Simulation summary

Calculations on Mg substituting for Sr (4-fold site) in SrHfO3 (space group Cmcm) (25% Mg) with revTPSS yield a computed widest DOS gap near the Fermi level EF of 4.080 eV and a computed ε(lowest unoccupied) − ε(highest occupied) of 4.080 eV. In experiments on undoped SrHfO3 (cubic perovskite, Pm-3m), the band gap is 6.1 eV. With DD-RSH-CAM, we obtain for CaH6MgRu (space group #216) a computed widest DOS gap near the Fermi level EF of 5.180 eV and a computed ε(lowest unoccupied) − ε(highest occupied) of 5.180 eV.